Within dielectric-dependent range-separated hybrid r2SCAN, P on W's site in free-standing monolayer 2H-WSe2 is found to have a largest stable q (signed) of 1 e and a q_min (stable charge states) of -1 e.
Au on the Dy site in C-type dysprosia (on the 24d site with 6 O neighbours at a mean 2.28 Å) was studied in r2SCAN with HSE06 band edges (remark: a further charge may be stable), where its upper limit of the stable charge-state range equals 2 e and its q_min (lowest stable charge state) equals -4 e.
Within HSE06 hybrid DFT, Rh on the Al site in Al8SbAs7 (space group F-43m) (an ordered alloy, on the 16e site with 3 As + 1 Sb neighbours at a mean 2.49 Å) is found to have an upper limit of the stable charge-state range of 1 e and a q_min (lowest stable charge state) of -1 e.
Within r2SCAN+rVV10 with HSE06 band edges, an interstitial Pt atom in wurtzite cadmium sulphide (space group P63mc) (remark: a lower state may be missing; a further charge may be stable) is found to have an upper limit of the stable charge-state range of 2 e and a q_min (lowest stable charge state) of 0.00 e.
An interstitial N atom in rutile germania was studied in r2SCAN with HSE06 band edges (remark: a lower state may be missing; a further charge may be stable), where its upper limit of the stable charge-state range equals 3 e.
Ru on the Ga site in luzonite Ga3AlAs4 (space group P-43m) (an ordered alloy) was studied in HSE06 hybrid DFT, where its upper limit of the stable charge-state range equals 1 e.
In on Ge's site in Ge4SeS3 (space group P-1) (an ordered alloy, on the 2i site with 3 S neighbours at a mean 2.44 Å) was studied in DD-RSH-CAM (remark: this method missed its lab check), where its upper limit of the stable charge-state range equals 1 e and its q_min (lowest stable charge state) equals -1 e.
C on S's site in stibnite Sb2S3 (space group Pnma) (on the 4c site with 3 Sb neighbours at a mean 2.72 Å) was studied in DD-RSH-CAM (remark: a further charge may be stable), where its upper limit of the stable charge-state range equals 6 e and its q_min (lowest stable charge state) equals -2 e.
Ag on Sc's site in cubic Sc2O3 (space group Ia-3) (on the 8a site with 6 O neighbours at a mean 2.12 Å) was studied in r2SCAN with HSE06 band edges, where its upper limit of the stable charge-state range equals 2 e and its q_min (lowest stable charge state) equals -2 e.
Na on the Ga site in GaAlSb2 (space group P-4m2) (an ordered alloy) was studied in r2SCAN+rVV10 with HSE06 band edges (remark: a further charge may be stable), where its upper limit of the stable charge-state range equals 0.00 e and its q_min (lowest stable charge state) equals -2 e.
Interstitial Ru in Al4Sb3As (space group P-43m) (an ordered alloy) was studied in DD-RSH-CAM (remark: a lower state may be missing; a charge may not be stable; this method missed its lab check), where its upper limit of the stable charge-state range equals 2 e.
Mn on B's site in BN (space group F-43m) was studied in r2SCAN with HSE06 band edges (remark: this method missed its lab check), where its upper limit of the stable charge-state range equals 2 e and its q_min (lowest stable charge state) equals -1 e.